Computed values

crystal & space group & theory & result \\
\hline
ScZrPt2Zn2 & P-3m1 & r²SCAN & average Bader volume of Sc 10.6 Å^3; average Bader volume of Zr 13.8 Å^3; average Bader volume of Pt 24.8 Å^3; average Bader volume of Zn 13.7 Å^3 \\
lanthanum dialuminide & P63/mmc & r²SCAN & average Bader volume of La 23.6 Å^3; average Bader volume of Al 22.0 Å^3 \\
orthorhombic Na2Fe(PO4)F & - & r2SCAN+U & average Bader volume of Na 8.2 Å^3; average Bader volume of Fe 10.0 Å^3; average Bader volume of P 2.8 Å^3; average Bader volume of O 16.1 Å^3; average Bader volume of F 12.1 Å^3 \\
C11H15NO5 & P-1 & r2SCAN+rVV10 & average Bader volume of C 8.1 Å^3; average Bader volume of H 6.5 Å^3; average Bader volume of O 15.0 Å^3; average Bader volume of N 10.8 Å^3 \\
CsAgTiO3 & C2/c & r²SCAN & average Bader volume of Cs 34.9 Å^3; average Bader volume of Ag 22.3 Å^3; average Bader volume of Ti 7.8 Å^3; average Bader volume of O 16.1 Å^3 \\
La3MgPd2 & P4/mmm & r²SCAN & average Bader volume of La 25.5 Å^3; average Bader volume of Mg 29.3 Å^3; average Bader volume of Pd 28.4 Å^3 \\
LaMgRu & C2/m & r²SCAN & average Bader volume of La 24.5 Å^3; average Bader volume of Mg 11.6 Å^3; average Bader volume of Ru 33.5 Å^3 \\
Fe4RhPd & F-43m & r²SCAN & average Bader volume of Fe 10.9 Å^3; average Bader volume of Rh 17.0 Å^3; average Bader volume of Pd 16.6 Å^3 \\